Calculated properties

[r2SCAN on r2SCAN+rVV10 geometries] bare Rh(111), surface Rh atom (bonded to 9 Rh, and to Al of the adsorbate; level with the adsorbate-free surface's top heavy atom) beside intact adsorbed AlMe3, coverage 1.01 per nm²: ground-state Bader charge of Rh = -0.41 e, Bader charge of Rh with the core hole (hole charge included) = -0.45 e